DFT results

Q: What does RPBE on rescaled PBEsol geometries give for the step along [1-12] on the (110) surface of Rh (Fm-3m) (unreconstructed, one layer high) (remark: not checked against measurements; not converged with the slab's thickness or the k-mesh; not resolved from the numerical error)?
A: The inverse-square step repulsion constant A (A/w² contribution to the step energy per length at separation w) is 142 meV Å.